First-principles data

ZrPd₂Au (I4/mmm) by r²SCAN-L → density of states within about 0.4 eV of the Fermi level 0.353 states/eV per atom
Co₃Ni₃Cu₄ (P3m1) by LDA → density of states within about 0.4 eV of the Fermi level 0.920 states/eV per atom, spin polarisation near the Fermi level -40.29 %, largest spin moment on one atom 1.592 μB
Ca₃La₃Pd₄ (C2) by r2SCAN → density of states within about 0.4 eV of the Fermi level 0.726 states/eV per atom
Ta₇Mo (P-1), Hf_Ta (next to 4 Mo and 4 Ta), 1 in 28 by vdW-DF3-opt2 → density of states within about 0.4 eV of the Fermi level 1.203 states/eV per atom
Y2BiO2 (I4/mmm), Cd substituting for Y, 25% Cd by r²SCAN+SOC → density of states within about 0.4 eV of the Fermi level 0.237 states/eV per atom
Nb₃Rh (Fm-3m), neutral V_Rh, 32-atom cell by HSE06 → density of states within about 0.4 eV of the Fermi level 0.443 states/eV per atom
TiRuSi (P-62m) by SG4 (remark: doubtful: the average over energy may be far from the value at the Fermi level itself, and can even change the other way) → density of states within about 0.4 eV of the Fermi level 0.713 states/eV per atom
Ti₂MnFePt₂Al₂ (P-4m2) by PBEsol → density of states within about 0.4 eV of the Fermi level 0.420 states/eV per atom, spin polarisation near the Fermi level 26.86 %, largest spin moment on one atom 1.238 μB
Mg₄In₃ (P6₃/m), Si_In, 16.7% Si by PBEsol → density of states within about 0.4 eV of the Fermi level 0.427 states/eV per atom
NbRh (Pmma) by r²SCAN+rVV10 → density of states within about 0.4 eV of the Fermi level 0.850 states/eV per atom
TiRu₂IrCo₄ (C2/m), Rh_Co (site 1 of 3), 1 in 16 by PBEsol → density of states within about 0.4 eV of the Fermi level 1.260 states/eV per atom
Ta₃WCo₈ (P3m1) by rev-vdW-DF2 → density of states within about 0.4 eV of the Fermi level 1.459 states/eV per atom
PdNi₂Ag₃In₉ (P3m1) by BEEF-vdW → density of states within about 0.4 eV of the Fermi level 0.321 states/eV per atom
famatinite Cu₃SbS₄, Sn_Cu (site 2 of 2), 1 in 12 by HSE06 → density of states within about 0.4 eV of the Fermi level 0.247 states/eV per atom
AuCu (Pm-3m) by BEEF-vdW → density of states within about 0.4 eV of the Fermi level 0.286 states/eV per atom
Ba3RuN3 (P63/m), neutral Ru vacancy, 28-atom cell by SOGGA → density of states within about 0.4 eV of the Fermi level 0.673 states/eV per atom